DFT results

With DFT (PBEsol), we obtain for Al3GaSb3P in R3m a direction-averaged hole mass m_h (harmonic mean) of 0.165 m0, a Voigt–Reuss–Hill shear modulus of 32.59 GPa, an E_VRH of 82.65 GPa, a highest Gamma-point phonon wavenumber of the calculated cell of 368.1 cm^-1, a ΔH_mix relative to Ga4Sb3P (P-43m) and Al4Sb3P (P-43m) of 2.619 meV atom⁻¹ and a Hill-averaged Poisson ratio of 0.268.
With DFT (PBEsol), we obtain for RbKAuBi in Ama2 an isotropic aggregate V_S of 1.037 km/s and a Debye temperature derived from elastic moduli of 104.3 K.
With PET-OMAD-S (machine-learned potential), we obtain for ZnS in P42/mnm a formation enthalpy of -0.78 eV per atom. As measured, ZnS (phase not stated) has a formation enthalpy of -205.98 kJ/mol (298.15 K).
With LDA+SOC, we obtain for GeSi5 in Imm2 (+3% uniaxial strain along [001], other dimensions held) a calculated energy band gap of 0.31 eV.
With GAM, we obtain for TiNi2Ge in P63/mmc a density of states within about 0.2 eV of the Fermi energy of 0.693 states/eV per atom.
Calculations on Rb2KTcO4 in I-4 (at 10 GPa) with r2SCAN meta-GGA yield a static dielectric constant of 6.4.
Calculations on Ag2CdGeS3Se in Cm with BEEF-vdW yield a calculated energy band gap of 0.36 eV.
With PBEsol+D3(BJ), we obtain for Cs2HgTe2 in I4/mmm a cell volume per atom of 50.1 Å3/atom.
With HSE06 hybrid DFT, we obtain for HfIrGe in P-6m2 a formation enthalpy of -0.91 eV per atom.
With MACE-MPA-0 (machine-learned potential), we obtain for MgLaGa2 in P4/mmm a Voigt–Reuss–Hill shear modulus of 30.95 GPa, an E_VRH of 77.00 GPa, a C11 of 85.97 GPa, a C12 of 17.59 GPa, a C13 of 41.65 GPa and a C33 of 80.58 GPa.
With r2SCAN+D3(BJ), we obtain for SrMgTi2O6 in Fm-3m (remark: doubtful: the cell and its end members may not have kept one structure) a ΔH_mix relative to SrTiO3 (Pm-3m) and MgTiO3 (Pm-3m) of 8.237 meV atom⁻¹.
Calculations on Ag2HgSnS2TeSe in Cm with r2SCAN+D3(BJ) yield a cell volume per atom of 27.1 Å3/atom.
Calculations on RbScGeCl6 in P312 (-2.25% biaxial strain in the (10-10) plane) with r2SCAN meta-GGA yield an E(ε) − E(0) of 1.569 meV atom⁻¹ and a mean biaxial stress (tension positive) of -0.358 GPa.
Calculations on Ba2CdSbO6 in Fm-3m with DFT (PBEsol) yield a cell volume per atom of 14.6 Å3/atom.
With rVV10, we obtain for Hf2TiS5Se in Cm (uniaxially strained by +4.5% along [100], zero transverse strain) an E(ε) − E(0) of 4.869 meV atom⁻¹ and a uniaxial stress σ (positive in tension) of 1.388 GPa.
Calculations on MgHg2ZnSe4 in R3m (+0.8% uniaxial strain parallel to [0001]) with r2SCAN meta-GGA yield an E(ε) − E(0) of 0.356 meV atom⁻¹ and a uniaxial stress σ (positive in tension) of 0.533 GPa.
With r2SCAN+SOC, we obtain for W2VSi2C5 in P3m1 a density of states within about 0.2 eV of the Fermi energy of 0.310 states/eV per atom.
With MS-B86bl, we obtain for SrFe2Sb2 in P-3m1 a net magnetic moment μ of 1.10 μ_B/atom.
With PET-OMAD-S (machine-learned potential), we obtain for Ti4BN3 in R-3m a Voigt–Reuss–Hill shear modulus of 138.7 GPa, an E_VRH of 348.1 GPa, a C11 of 407.1 GPa, a C12 of 150.4 GPa, a C13 of 162.2 GPa and a C33 of 367.0 GPa.
With DFT (PBEsol), we obtain for La2AlSi2 in Immm a bulk resistivity at room temperature of 61.4 uOhm cm.
Calculations on TaNb5Si2 in P-4m2 with AM05 yield a density of states within about 0.4 eV of the Fermi energy of 1.041 states/eV per atom and a ΔH_mix relative to Nb3Si (Pm-3n) and Ta3Si (Pm-3n) of 0.101 meV atom⁻¹.
With PET-MAD-S 1.6 (machine-learned potential), we obtain for KYSeTe in R3m a Tr(κ_L)/3 at 300 K of 3.256 W/(m·K), a phonon thermal conductivity perpendicular to the c-axis at 300 K of 3.925 W/(m·K), a lattice thermal conductivity in the c direction at 300 K of 1.917 W/(m·K) and a direction-averaged lattice contribution to the thermal conductivity at 300 K with every element isotopically pure of 3.325 W/(m·K).
Calculations on Ga2AlP2As in I-4m2 (under 1 GPa pressure) with r2SCAN meta-GGA yield a unit cell dimension a of 3.899 angstrom, a length of lattice vector c of 16.48 angstrom, a density of 4.020 g/cm³, an average nearest-neighbor distance of 2.376 angstrom, a minimum first-shell distance around As of 2.422 angstrom and a longest As–neighbour distance in the first coordination sphere of 2.422 angstrom.
Calculations on LaLu2Cu in P4mm with HSE12s yield a bulk modulus of 45 GPa.